Computed values

Crystal	Space group	Theory	Calculated band-gap energy [eV]
tetragonal Hf2N2O	I4/mmm	CAM-B3LYP	6.0